Computed values

At the DFT (PBEsol) level, NbVW2 (space group Cmmm) shows a νH of 0.334, a speed of sound (longitudinal, polycrystalline) of 5.255 km/s, a polycrystalline transverse sound velocity of 2.626 km/s and a Debye characteristic temperature from elastic data of 352.6 K. According to DFT (PBEsol), V3SnO8 (space group #71) has a νH of 0.307, a speed of sound (longitudinal, polycrystalline) of 8.259 km/s, a polycrystalline transverse sound velocity of 4.362 km/s and a Debye characteristic temperature from elastic data of 667.9 K.